Simulation summary

We ran AK13 on orthorhombic-I HfO2 (Pbca) and found that its theoretical band gap is 5.21 eV. In experiments on HfO2 (monoclinic, P21/c), the band gap is 5.8 eV.

When chalcopyrite magnesium germanium arsenide (0.5 GPa) is calculated with WC, the theoretical band gap is 0.57 eV.